DFT results

HSE12 run on cubic Ir2Nb in Fd-3m, no. 227 finished: volume = 15.7 Å³ per atom
EAM (force field) run on Fe5PtPdNi in Amm2, +1% biaxial strain in the (001) plane finished: volume = 12.2 Å³ per atom
LDA run on monoclinic ordered Cs2Cd0.5Zn0.5Sn in C2/m, no. 12 finished: volume = 39.9 Å³ per atom
BEEF-vdW run on monoclinic Co3Ge2Ni3Si4 in Pm, no. 6, at 8 GPa finished: volume = 11.6 Å³ per atom